DFT results

the study of a defect (r2SCAN, along one configuration coordinate) predicts that Ag incorporated on the Cd sublattice (Ag$_{Cd}$) in Cd$_4$ZnS$_5$ (space group R3m) has a width of the defect's emission band at half its height, at 300 K of 0.29 eV and a defect's Huang-Rhys factor of 8.4.